First-principles data

compound, space group, case, method, electronic density of states near the Fermi level (within about 0.2 eV) [states/eV per atom]
Ir₃Rh₅ (110), "P4/mmm, no. 123", 7.6 Å film, optB88-vdW, 1.769
TaPt₈ (110), "I4/mmm, no. 139", 17.7 Å film, GGA-PBEsol, 0.947